Simulation summary

1. single O vacancy in the near-interface region of an amorphous SiO₂/(2̄01)-oriented β-Ga₂O₃ structure, 6.1 Å into β-Ga₂O₃ from interface 1, site bonded to 4 Ga: HISS (remark: one site in one model; not converged with the cell's size; the same calculation in HSE06 missed its lab check) charge transition level (CTL) +2/0 with the β-Ga₂O₃ VBM set to zero 4.00 eV